orthorhombic Cd₂Zn₃Se₄Te (No. 44), (001) plane strained biaxially by -3%
functional: Stillinger-Weber (force field)
volume: 25.0 Å³/atom

orthorhombic VNbSe₄ (No. 65), (001) plane strained biaxially by -1%
functional: CHGNet 0.3.0 (machine-learned potential)
volume: 22.4 Å³/atom

cubic Cd₃Zn (No. 221)
functional: PBE
remark: without LO-TO splitting
highest zone-center phonon frequency: 121 cm-1

monoclinic SnHf₂SiO₈ (No. 3)
functional: PBE
volume: 11.1 Å³/atom

monoclinic SiGe₅N₈ (No. 6), (001) plane strained biaxially by +1.5%
functional: LDA
hole mass (harmonic mean over directions): 1.240 m_e

monoclinic CoNiO₂ (No. 10)
functional: PBE
remark: doubtful: the run may have ended in a false, metastable or unconverged electronic or spin state
density of states within about 0.4 eV of the Fermi level: 0.831 states/eV per atom
largest spin moment on one atom: 2.404 μB

Cu2InGaO4 (P-3m1)
functional: PBEsol
calculated band gap: 0.32 eV

orthorhombic Cu₂InAl₃ (No. 42), +2.25% shear, axes [001] and [010]
functional: AM05
calculated band gap: 0.00 eV

monoclinic La₂Cu₉Mn₃P₇ (No. 6)
functional: PBE
largest spin moment on one atom: 3.670 μB

monoclinic Fe₄CoNi (No. 6), +2.25% shear, axes [100] and [010]
functional: PBEsol
density of states within about 0.2 eV of the Fermi level: 0.931 states/eV per atom
spin polarisation near the Fermi level: -34.19 %
largest spin moment on one atom: 2.521 μB
energy relative to the unstrained cell: 1.300 meV/atom
shear stress: 1.711 GPa

trigonal AuGaS₂ (No. 156)
functional: r2SCAN+D3(BJ)
density of states within about 0.2 eV of the Fermi level: 0.494 states/eV per atom

monoclinic GaAl₃PSb₂As (No. 6)
functional: PET-OMat-S (machine-learned potential)
formation energy: -0.29 eV/atom

tetragonal Co₆ZnGeC₂ (No. 123), (001) plane strained biaxially by -0.8%
functional: PET-OMAD-S (machine-learned potential)
energy relative to the unstrained cell: 1.971 meV/atom
mean in-plane stress, positive in tension: -3.938 GPa

tetragonal Pd₂NI (No. 77)
functional: LDA
calculated band gap: 0.00 eV

monoclinic YScSi₂O₇ (No. 12), C2 atomic arrangement with 67% mixed pairs
functional: HSE06
calculated band gap: 6.58 eV

Ti2Sn3O10 (Cmmm), +4.5% shear strain between [001] and [010]
functional: rigid-ion Morse (force field)
energy relative to the unstrained cell: 8.128 meV/atom
shear stress: 5.108 GPa

tetragonal Hf₂V₂GeSi (No. 99)
functional: r2SCAN
volume: 16.1 Å³/atom

MgHg2ZnSe4 (C2)
functional: PBE
mean electron effective mass: 0.05 m_e

tetragonal Pb₃Zr₃In₂N₂ (No. 115)
functional: PET-MAD-S 1.6 (machine-learned potential)
volume: 23.0 Å³/atom

W2Re2SSe7 (Pm), +2.4% uniaxial strain along [100]
functional: r2SCAN+D3(BJ)
volume: 20.3 Å³/atom

columbium, (001) plane strained biaxially by -1%
functional: GFN1-xTB (tight binding)
energy relative to the unstrained cell: 1.145 meV/atom
mean in-plane stress, positive in tension: -1.284 GPa

CdCuO2 (P4/mmm)
functional: LDA
remark: doubtful: it includes the strain energy of another functional's geometry
formation energy: -0.83 eV/atom

tetragonal TiTaC₂ (No. 123)
functional: PET-OMAD-S (machine-learned potential)
shear modulus (Hill average): 171.1 GPa
Young's modulus (Hill average): 423.9 GPa
elastic constant C11: 489.2 GPa
elastic constant C12: 217.1 GPa
elastic constant C13: 100.0 GPa
elastic constant C33: 623.7 GPa

tetragonal In₂AsP (No. 115), (001) plane strained biaxially by +1.2%
functional: PBEsol
remark: without LO-TO splitting
highest zone-center phonon frequency: 291 cm-1